compound  symmetry  method  Fermi-level density of states g(EF) in the presence of SOC [per eV per atom]
thallium chromium neptunium telluride (Tl₃CrNp₂Te₆)  #12  r2SCAN+rVV10  0.16
HfZr₂Ni₂AuZn₃  #38  DFT (r2SCAN)  0.56
Y6SnTe3S2  C2/m  r2SCAN+rVV10  0.42
InGaBi intermetallic  #11  r2SCAN+rVV10  0.43
Sr₃CrSb₂O₉  #164  r2SCAN+U  0.07
Fe3Pd6Pt  P21/m  DFT (r2SCAN)  0.55
Sr₃Au₄Zn₂In₂ intermetallic  #164  DFT (r2SCAN)  0.51
HfZr₂Au intermetallic  #99  DFT (r2SCAN)  0.62